Calculated properties

At the HSE06 level, a cadmium atom occupying a tin lattice site (CdSn) in Y₃RhPd₂Sn₃ in P31m (1 in 9) shows a density of states within about 0.4 eV of the Fermi level of 0.357 states/eV per atom.

At the optB88-vdW level, a platinum atom occupying a palladium lattice site (PtPd) in Y₃IrPd₂Al₃ in P31m (1 in 6) shows a density of states within about 0.4 eV of the Fermi level of 0.695 states/eV per atom.

According to r2SCAN, TiCo4Al5 in P4/mmm has a density of states within about 0.4 eV of the Fermi level of 0.474 states/eV per atom.

According to PBEsol, a germanium atom occupying an oxygen lattice site (GeO) (next to 2 Mg and 2 Mo) in Mg₂Mo₃O₈ in P6₃mc (1 in 16) (remark: doubtful: the cell's symmetry or starting geometry may have kept it from a lower structure) has a density of states within about 0.4 eV of the Fermi level of 0.263 states/eV per atom.

According to HSEsol+SOC, Yb3PbO in Pm-3m has a density of states within about 0.4 eV of the Fermi level of 0.100 states/eV per atom.

According to r2SCAN+SOC, a neutral sulfur vacancy (VS) (next to 3 Mo and 1 Y) in Chevrel-phase YMo₆S₈ in R3̄ (30-atom cell) has a density of states within about 0.4 eV of the Fermi level of 0.346 states/eV per atom.

At the r2SCAN+rVV10 level, a hafnium atom occupying a zirconium lattice site (HfZr) (next to 3 Si and 4 Zn) in Zr₂ZnSi in C2 (1 in 14) shows a density of states within about 0.4 eV of the Fermi level of 0.581 states/eV per atom.

At the r2SCAN level, a neutral molybdenum vacancy (VMo) (site 3 of 3) in Mo₇Ag in P4/mmm (32-atom cell) shows a density of states within about 0.4 eV of the Fermi level of 0.831 states/eV per atom.

At the LDA level, an antimony atom occupying a scandium lattice site (SbSc) in AlB2-type ScB₂ (1 in 8) shows a density of states within about 0.4 eV of the Fermi level of 0.311 states/eV per atom.

At the PBEsol level, Mg₃In in P6₃/mmc shows a density of states within about 0.4 eV of the Fermi level of 0.436 states/eV per atom.

At the PBEsol level, Mn₄Co₈SnPb₃ in Pm3̄m shows a density of states within about 0.4 eV of the Fermi level of 0.509 states/eV per atom, a spin polarisation near the Fermi level of 32.99 %, a largest spin moment on one atom of 3.306 μB, a magnetocrystalline anisotropy (positive for an easy axis) of 0.000 meV/atom, a magnetocrystalline anisotropy per volume (positive for an easy axis) of 0.000 MJ/m³ and an orbital moment of the most magnetic element of 0.024 μB.

At the HSE06 level, a nitrogen atom occupying a carbon lattice site (NC) in Nb₄C₂SiGe in P6̄m2 (1 in 8) shows a density of states within about 0.4 eV of the Fermi level of 0.300 states/eV per atom.

At the r2SCAN+SOC level, a mercury atom occupying a zinc lattice site (HgZn) in Y₄CuZn₂Ga in R3̄m (1 in 8) shows a density of states within about 0.4 eV of the Fermi level of 0.721 states/eV per atom.

At the r2SCAN level, a neutral Au-on-In antisite (13-fold site) in Ni6AuAg3In2 in P3m1 (36-atom cell) shows a density of states within about 0.4 eV of the Fermi level of 1.023 states/eV per atom.

At the rVV10 level, Ta substituting for Nb (next to 6 S) in Nb2Pt3S6Se4 in P3m1 (1 in 6) shows a density of states within about 0.4 eV of the Fermi level of 0.350 states/eV per atom.

According to HSE12, Ru₄NiAl₅ in C2/m has a density of states within about 0.4 eV of the Fermi level of 0.239 states/eV per atom.

According to r2SCAN, TaRu₃Si₂ in P4/mmm has a density of states within about 0.4 eV of the Fermi level of 0.472 states/eV per atom.

According to PBEsol, La₂AuAl₆Ge₄ in R3̄m has a density of states within about 0.4 eV of the Fermi level of 0.303 states/eV per atom.

At the BEEF-vdW level, a neutral yttrium vacancy (VY) in La₂YGaN in P4/mmm (30-atom cell) shows a density of states within about 0.4 eV of the Fermi level of 0.592 states/eV per atom.

At the OFR2 level, W₅MoAlNi in Pmm2 shows a density of states within about 0.4 eV of the Fermi level of 0.657 states/eV per atom.

At the r2SCAN level, a silicon atom occupying a tin lattice site (SiSn) in SnGe₅ in P2₁/m (1 in 8) shows a density of states within about 0.4 eV of the Fermi level of 0.042 states/eV per atom.

At the SOGGA level, a neutral silicon vacancy (VSi) in SiBi₃O₇ in P6₃ (44-atom cell) shows a density of states within about 0.4 eV of the Fermi level of 0.074 states/eV per atom.

According to HSE06, W₂Mo₂Ir₃Pt in Pmm2 has a density of states within about 0.4 eV of the Fermi level of 0.445 states/eV per atom.

At the HISS level, a neutral Ge vacancy in TiVGe in I4/mmm (30-atom cell) shows a density of states within about 0.4 eV of the Fermi level of 0.452 states/eV per atom.

At the HSE06+D3(BJ) level, a bismuth atom occupying a titanium lattice site (BiTi) (3-fold site) in Ti₂Mo₂S₇Te in P3m1 (1 in 8) shows a density of states within about 0.4 eV of the Fermi level of 0.201 states/eV per atom, a spin polarisation near the Fermi level of 10.68 % and a largest spin moment on one atom of 0.343 μB.

According to PBEsol+SOC, a hafnium atom occupying a titanium lattice site (HfTi) (14-fold site) in Ti₄Ru₅Al in P4/mmm (25% Hf) has a density of states within about 0.4 eV of the Fermi level of 0.308 states/eV per atom.

According to r2SCAN, a nitrogen atom occupying a sulfur lattice site (NS) (site 6 of 6) in TaSn₄S₆Se₄ in P3m1 (1 in 18) has a density of states within about 0.4 eV of the Fermi level of 0.277 states/eV per atom.

According to PBEsol, CaZnIn₂N₂ in Imma (remark: doubtful) has a density of states within about 0.4 eV of the Fermi level of 0.138 states/eV per atom.

At the mBEEF level, Re substituting for Mo in beta-MoB2 in R-3m (1 in 8) shows a density of states within about 0.4 eV of the Fermi level of 0.263 states/eV per atom.

According to HISS, a neutral copper antisite on the tin site (CuSn) (site 1 of 3) in Ca₂AgCu₃Sn₄ in P4̄m2 (30-atom cell) has a density of states within about 0.4 eV of the Fermi level of 0.333 states/eV per atom.

According to LDA, Ni3Si2Ge2 in Cm has a density of states within about 0.4 eV of the Fermi level of 0.343 states/eV per atom.

According to r2SCAN, a neutral yttrium antisite on the bismuth site (YBi) in YAuBi₂ in P4/mmm (32-atom cell) has a density of states within about 0.4 eV of the Fermi level of 0.408 states/eV per atom.